First-principles data

Calculations on the band of the scissor of BH2 bonded to Ge and Si (one mode per cell) at the reacting site after the step BH3(g) + H* → BH2* + H2(g) (at a surface Ge atom next to Si) on Si(001)-2x1 with a chemisorbed H layer (cell covering 2.4 square nanometres) with PBEsol (remark: not checked against measurements; the product may have lower forms) yield an I_IR per cell (E ⊥ surface) of 5.3 km/mol.
With PBEsol, we obtain for the band of the skeletal bend at C bonded to three C and N (mixed with the skeletal bend at Mo bonded to three N and O; rock of CH3 bonded to C; the 2nd highest in wavenumber of 3 such; one mode per cell) at the reacting site after the step O-H* + Mo(NtBu)2(NMe2)2 → O-Mo(NtBu)2(NMe2)* + HNMe2 on (101) surface of α-cristobalite SiO2 with 4.9 Q³ silanols/nm² (cell covering 1.6 square nanometres) (remark: not checked against measurements; the product may have lower forms; rough, from few k-points) an IR intensity per cell summed over both in-plane directions of 22 km/mol.